Calculated properties

Task: estimate the PBEsol, harmonic result for cubic Cs6OTe2 (No. 225) (element: Cs).
Answer: lowest optical phonon frequency at Γ (PBEsol, negative if imaginary) 21 1/cm, ω_max(Γ) (PBEsol, no NAC) 245 1/cm, lowest phonon frequency at cell-doubling q-points (PBEsol, negative if imaginary) 22 1/cm, most negative imaginary-mode wavenumber calculated with the PBEsol functional (0 if none) 0 1/cm, maximum lattice vibrational frequency at the PBEsol level 271 1/cm and average phonon frequency (PBEsol) 75 1/cm